Calculated properties

compound & symmetry & case & method & remark & highest optical phonon frequency at Γ [cm-1] \\
\hline
HfSn3O8 & #47 & +4.5% biaxial strain in the (010) plane, other dimensions held & GGA-PBEsol & without LO-TO splitting & 685 \\